Calculated properties

With WC, we obtain for AlGaGe₂O₇ (Cc) (remark: doubtful: it includes the strain energy of another functional's geometry) a ΔH_mix relative to Al₂Ge₂O₇ (C2/c) and Ga₂Ge₂O₇ (C2/c) of 1.495 meV/atom.